First-principles data

[r²SCAN] thio-LISICON Li₄GeS₄: number of 4s electrons per germanium atom in filled states = 1.2, VBM-referenced center of mass of the occupied Ge 4s partial DOS = -9.37 eV, number of 4p electrons per germanium atom in filled states = 2.2, number of 3p electrons per sulfur atom in filled states = 5.0, VBM-referenced center of mass of the occupied S 3p partial DOS = -1.53 eV
[r²SCAN] Ba₂Ca₃Al₅Si₅ (barium calcium aluminum silicide) (space group P-6m2): number of 5p electrons per barium atom in filled states = 6.0, centroid of the occupied Ba 5p PDOS (E_F = 0) = -13.84 eV, number of 3p electrons per aluminum atom in filled states = 2.5, centroid of the occupied Al 3p PDOS (E_F = 0) = -3.35 eV, number of 3p electrons per silicon atom in filled states = 3.5, centroid of the occupied Si 3p PDOS (E_F = 0) = -2.90 eV
[r²SCAN] Mg2Au4ZnIn (space group R-3m): number of 5p electrons per indium atom in filled states = 2.9, centroid of the occupied In 5p PDOS (E_F = 0) = -3.78 eV
[r²SCAN] NbW₄Si₁₀ (niobium tungsten silicide) (space group I4/mmm): number of 4d electrons per niobium atom in filled states = 4.7, centroid of the occupied Nb 4d PDOS (E_F = 0) = -2.72 eV, number of 5d electrons per tungsten atom in filled states = 5.4, centroid of the occupied W 5d PDOS (E_F = 0) = -3.23 eV, number of 3p electrons per silicon atom in filled states = 2.7, centroid of the occupied Si 3p PDOS (E_F = 0) = -4.78 eV
[r²SCAN] AcBa₂O₆Sb (space group R-3): number of 5s electrons per antimony atom in filled states = 0.7, VBM-referenced center of mass of the occupied Sb 5s partial DOS = -6.68 eV, number of 5p electrons per antimony atom in filled states = 1.1, VBM-referenced center of mass of the occupied Sb 5p partial DOS = -3.59 eV, number of 2p electrons per oxygen atom in filled states = 5.1, VBM-referenced center of mass of the occupied O 2p partial DOS = -1.42 eV
[r²SCAN] YPdPt2 (space group P4/mmm): number of 4d electrons per yttrium atom in filled states = 2.1, centroid of the occupied Y 4d PDOS (E_F = 0) = -3.13 eV, number of 4d electrons per palladium atom in filled states = 9.3, centroid of the occupied Pd 4d PDOS (E_F = 0) = -2.68 eV, number of 5d electrons per platinum atom in filled states = 9.0, centroid of the occupied Pt 5d PDOS (E_F = 0) = -2.84 eV
[r2SCAN+rVV10] Cl₁₀ORu₂Tl₄ (space group I4/mmm): number of 2p electrons per oxygen atom in filled states = 4.6, VBM-referenced center of mass of the occupied O 2p partial DOS = -5.71 eV, number of 3p electrons per chlorine atom in filled states = 5.3, VBM-referenced center of mass of the occupied Cl 3p partial DOS = -3.09 eV
[r²SCAN] Ca₃Pd₂Ge₂ (calcium palladium germanide) (space group Pbcm): number of 4d electrons per palladium atom in filled states = 9.5, centroid of the occupied Pd 4d PDOS (E_F = 0) = -3.44 eV, number of 4s electrons per germanium atom in filled states = 1.6, centroid of the occupied Ge 4s PDOS (E_F = 0) = -8.53 eV, number of 4p electrons per germanium atom in filled states = 3.7, centroid of the occupied Ge 4p PDOS (E_F = 0) = -2.27 eV
[r2SCAN+rVV10] LaMgBi₂ intermetallic (space group P4/mmm): number of 5d electrons per lanthanum atom in filled states = 2.4, number of 4f electrons per lanthanum atom in filled states = 0.2, centroid of the occupied La 4f PDOS (E_F = 0) = -1.19 eV, number of 6s electrons per bismuth atom in filled states = 1.7, centroid of the occupied Bi 6s PDOS (E_F = 0) = -10.96 eV, number of 6p electrons per bismuth atom in filled states = 3.6
[r2SCAN+rVV10] Ba₅RhSb₂ (barium rhodium antimonide) (space group Pbam): number of 5p electrons per antimony atom in filled states = 4.9, centroid of the occupied Sb 5p PDOS (E_F = 0) = -1.88 eV
[r²SCAN] HfNi₅P₄ (hafnium nickel phosphide) (space group Immm): number of 5d electrons per hafnium atom in filled states = 3.3, centroid of the occupied Hf 5d PDOS (E_F = 0) = -3.60 eV, number of 3d electrons per nickel atom in filled states = 8.8, centroid of the occupied Ni 3d PDOS (E_F = 0) = -2.42 eV, number of 3p electrons per phosphorus atom in filled states = 3.8, centroid of the occupied P 3p PDOS (E_F = 0) = -4.87 eV
[r2SCAN+rVV10] C₁₂H₁₀CuN₆O₃ (space group P-1): number of 2p electrons per nitrogen atom in filled states = 3.4, VBM-referenced center of mass of the occupied N 2p partial DOS = -4.95 eV, number of 1s electrons per hydrogen atom in filled states = 0.6, VBM-referenced center of mass of the occupied H 1s partial DOS = -6.77 eV
[r2SCAN+rVV10] C₃H₁₀N₂O₂ (space group Pna2₁): number of 2p electrons per carbon atom in filled states = 2.6, VBM-referenced center of mass of the occupied C 2p partial DOS = -5.11 eV, number of 1s electrons per hydrogen atom in filled states = 0.5, VBM-referenced center of mass of the occupied H 1s partial DOS = -5.45 eV, number of 2p electrons per oxygen atom in filled states = 4.8, VBM-referenced center of mass of the occupied O 2p partial DOS = -2.55 eV
[r²SCAN] La₂MgNi₄Sb₃ (lanthanum magnesium nickel antimonide) (space group P-4m2): number of 5s electrons per antimony atom in filled states = 1.5, centroid of the occupied Sb 5s PDOS (E_F = 0) = -10.17 eV, number of 5p electrons per antimony atom in filled states = 3.7, centroid of the occupied Sb 5p PDOS (E_F = 0) = -3.65 eV
[r2SCAN+U] MgGaTiO4 (space group P4122): number of 2p electrons per oxygen atom in filled states = 5.1, VBM-referenced center of mass of the occupied O 2p partial DOS = -4.97 eV
[r²SCAN] SrLaCu2Si2 (space group P-3m1): number of 3p electrons per silicon atom in filled states = 3.6, centroid of the occupied Si 3p PDOS (E_F = 0) = -1.87 eV
[r2SCAN+U] ZnNpF₆ (zinc neptunium fluoride) (space group Fm-3m): number of 3d electrons per zinc atom in filled states = 9.9, VBM-referenced center of mass of the occupied Zn 3d partial DOS = -3.83 eV, number of 6d electrons per neptunium atom in filled states = 1.1, VBM-referenced center of mass of the occupied Np 6d partial DOS = -4.21 eV, number of 5f electrons per neptunium atom in filled states = 3.6, VBM-referenced center of mass of the occupied Np 5f partial DOS = -0.70 eV
[r²SCAN] Sc₂CuIn₃ intermetallic (space group Pmm2): number of 3d electrons per scandium atom in filled states = 1.9, centroid of the occupied Sc 3d PDOS (E_F = 0) = -1.56 eV, number of 3d electrons per copper atom in filled states = 9.7, centroid of the occupied Cu 3d PDOS (E_F = 0) = -3.07 eV, number of 5s electrons per indium atom in filled states = 1.1, centroid of the occupied In 5s PDOS (E_F = 0) = -6.22 eV
[r2SCAN+rVV10] As₄Ba₃Sb₂Sr₃ (space group P-62m): number of 4s electrons per arsenic atom in filled states = 1.8, VBM-referenced center of mass of the occupied As 4s partial DOS = -9.85 eV, number of 4p electrons per arsenic atom in filled states = 4.5, VBM-referenced center of mass of the occupied As 4p partial DOS = -1.77 eV
[r²SCAN] Ta₂Nb₃Au intermetallic (space group P4/mmm): number of 5d electrons per tantalum atom in filled states = 4.0, centroid of the occupied Ta 5d PDOS (E_F = 0) = -1.79 eV, number of 4d electrons per niobium atom in filled states = 4.3, centroid of the occupied Nb 4d PDOS (E_F = 0) = -1.92 eV, number of 5d electrons per gold atom in filled states = 9.5, centroid of the occupied Au 5d PDOS (E_F = 0) = -5.44 eV
[r²SCAN] CoGa4Al (space group I4/mcm): number of 3d electrons per cobalt atom in filled states = 8.0, centroid of the occupied Co 3d PDOS (E_F = 0) = -1.76 eV, number of 4s electrons per gallium atom in filled states = 1.1, centroid of the occupied Ga 4s PDOS (E_F = 0) = -6.25 eV, number of 4p electrons per gallium atom in filled states = 2.1, centroid of the occupied Ga 4p PDOS (E_F = 0) = -3.94 eV
[r²SCAN] LiAsO₃ (lithium metaarsenate) (space group C2/c): number of 4s electrons per arsenic atom in filled states = 0.5, VBM-referenced center of mass of the occupied As 4s partial DOS = -8.36 eV, number of 4p electrons per arsenic atom in filled states = 1.2, VBM-referenced center of mass of the occupied As 4p partial DOS = -4.52 eV, number of 2p electrons per oxygen atom in filled states = 5.0, VBM-referenced center of mass of the occupied O 2p partial DOS = -2.06 eV
[r²SCAN] MgRuBi intermetallic (space group I4/mmm): number of 4d electrons per ruthenium atom in filled states = 7.8, centroid of the occupied Ru 4d PDOS (E_F = 0) = -1.74 eV, number of 6s electrons per bismuth atom in filled states = 1.8, centroid of the occupied Bi 6s PDOS (E_F = 0) = -11.18 eV, number of 6p electrons per bismuth atom in filled states = 3.7, centroid of the occupied Bi 6p PDOS (E_F = 0) = -3.02 eV
[r2SCAN+rVV10] Br₄F₂Rb₂Ta (space group C2/m): number of 2p electrons per fluorine atom in filled states = 5.5, VBM-referenced center of mass of the occupied F 2p partial DOS = -6.53 eV
[r2SCAN+rVV10] C₄H₁₀HgS₂ (space group C2/c): number of 5d electrons per mercury atom in filled states = 9.9, VBM-referenced center of mass of the occupied Hg 5d partial DOS = -6.17 eV, number of 2p electrons per carbon atom in filled states = 3.3, VBM-referenced center of mass of the occupied C 2p partial DOS = -5.54 eV, number of 1s electrons per hydrogen atom in filled states = 0.7, VBM-referenced center of mass of the occupied H 1s partial DOS = -5.56 eV
[r2SCAN+rVV10] C₄H₉Br₂NO₂Pb₂ (space group P-1): number of 4p electrons per bromine atom in filled states = 5.5, VBM-referenced center of mass of the occupied Br 4p partial DOS = -1.47 eV
[r²SCAN] Zr6PdAl2 (space group P-62m): number of 4d electrons per zirconium atom in filled states = 3.0, centroid of the occupied Zr 4d PDOS (E_F = 0) = -1.43 eV, number of 4d electrons per palladium atom in filled states = 9.1, centroid of the occupied Pd 4d PDOS (E_F = 0) = -4.27 eV, number of 3p electrons per aluminum atom in filled states = 2.3, centroid of the occupied Al 3p PDOS (E_F = 0) = -1.97 eV
[r2SCAN+rVV10] C₈H₁₂FeKN₈ (space group C2/c): number of 2p electrons per nitrogen atom in filled states = 3.7, VBM-referenced center of mass of the occupied N 2p partial DOS = -3.81 eV, number of 1s electrons per hydrogen atom in filled states = 0.5, VBM-referenced center of mass of the occupied H 1s partial DOS = -5.95 eV
[r2SCAN+rVV10] Fr₂RbNbTe₄ (francium rubidium niobium telluride) (space group I-42m): number of 5p electrons per tellurium atom in filled states = 4.7, VBM-referenced center of mass of the occupied Te 5p partial DOS = -1.14 eV
[r²SCAN] Sc₂RhPtIn₄ intermetallic (space group Amm2): number of 5s electrons per indium atom in filled states = 1.1, centroid of the occupied In 5s PDOS (E_F = 0) = -6.21 eV, number of 5p electrons per indium atom in filled states = 2.3, centroid of the occupied In 5p PDOS (E_F = 0) = -3.18 eV
[r²SCAN] V4Ga5Al (space group P4/m): number of 3p electrons per aluminum atom in filled states = 2.3, centroid of the occupied Al 3p PDOS (E_F = 0) = -4.01 eV
[r2SCAN+rVV10] MoSe₆Te₂W₃ (space group P-6m2): number of 5d electrons per tungsten atom in filled states = 5.1, VBM-referenced center of mass of the occupied W 5d partial DOS = -3.09 eV, number of 4d electrons per molybdenum atom in filled states = 5.2, VBM-referenced center of mass of the occupied Mo 4d partial DOS = -3.32 eV, number of 5s electrons per tellurium atom in filled states = 1.8, VBM-referenced center of mass of the occupied Te 5s partial DOS = -11.36 eV